crystal	symmetry	system	theory	remark	result
TiPt3	-	thin (111)-oriented layer, about 9 Å thick, with In for the outermost Pt	PBEsol	doubtful	electronic density of states near the Fermi level (within about 0.2 eV) 0.452 states/eV per atom
TaMoS3Se	P3m1	point defect P_S (site 1 of 3), 1 in 12	PBE+D3(BJ)	-	ΔE_sub 2.16 eV
Mg4Si3GeN8	P1	-	PET-MAD-S 1.6 (machine-learned potential)	-	E_form -1.23 eV per atom
Ir3Rh	C2/m	(010) slab, 6.8 Å film	PBEsol	-	electron work function 4.79 eV
CoNi4	C2/m	(001) slab, 5.2 Å film	PBEsol	-	electronic density of states near the Fermi level (within about 0.2 eV) 1.542 states/eV per atom; spin polarization around the Fermi energy -76.61 %; maximum local spin moment 1.688 μB
rhombohedral BaTiO3	-	point defect N_O, 1 in 21	r2SCAN	-	unit cell dimension a 5.689 Å; cell length c 7.005 Å; average distance from the impurity site to the 2 nearest atoms 2.033 Å; lattice volume change on a per-atom basis 0.852 %
GaAlPAs	R3m	point defect In_Al, 1 in 7	r2SCAN	-	ΔE_sub 0.80 eV
NiCu5	P2/m	(001) slab, 18.7 Å film	PBE	-	electronic density of states near the Fermi level (within about 0.2 eV) 0.478 states/eV per atom